Computed values

formula; space group; theory; result
Rb₂K₃NaBr₆; C2/m, no. 12; r2SCAN+rVV10; "effective hole mass 2° away from the [101] direction 3.1 m_e; b-axis hole mass mh,b 3.7 m_e; effective hole mass 2° away from the [101̄] direction 4.1 m_e"
Cs3Rb2InBr6; C2/m; r2SCAN+rVV10; "b-axis hole mass mh,b 2.5 m_e; c-axis hole effective mass 3.1 m_e"
CsNaPbO₃; Cmcm, no. 63; DFT (r2SCAN); "c-axis hole effective mass 0.97 m_e; mh* (∥ a) 2.5 m_e"
Mg₂SnSiP₄; I4̄, no. 82; DFT (r2SCAN); "effective hole mass parallel to the ab plane 0.82 m_e; c-axis hole effective mass 0.67 m_e"
CuInAl4Se8; C2; DFT (r2SCAN); "valence-band hole effective mass at an angle of 21° to the reciprocal axis a* 3.5 m_e; hole eff. mass (21° from c) 6.0 m_e; b-axis hole mass mh,b 6.2 m_e"
KNaBe₂F₆; C2/c, no. 15; DFT (r2SCAN); "m* of holes at 12° from the a-axis 12 m_e; valence-band hole effective mass at an angle of 12° to the reciprocal axis c* 29 m_e; b-axis hole mass mh,b 35 m_e"
Ba₃MgTaNbO₉; P3m1, no. 156; DFT (r2SCAN); "effective hole mass parallel to the ab plane 2.1 m_e; c-axis hole effective mass 2.2 m_e"
Ra₂ZnN₂; I4/mmm, no. 139; DFT (r2SCAN); "effective hole mass parallel to the ab plane 0.66 m_e; c-axis hole effective mass 1.8 m_e"